Calculated properties

Crystal, Space group, Method, Plasma energy ħω_p [eV], Fermi-surface rms average of vF [×10⁵ m/s], λ × ρ0 [×10⁻¹⁶ Ω m²], "ħω_p,min [eV]", Drude plasma energy (maximum over directions) [eV], Resistivity × MFP along the best axis [×10⁻¹⁶ Ω m²]
Pd9AuSb2, "P4/mmm, No. 123", r2SCAN meta-GGA, 2.69, 3.01, 24.2, 2.21, 2.89, 22.1